GaEt3 adsorbed on bare Cu(111), non-dissociative adsorption, θ = 1.14 nm⁻²
functional: rev-vdW-DF2
shortest adsorbate–surface Ga–Cu distance: 2.78 angstrom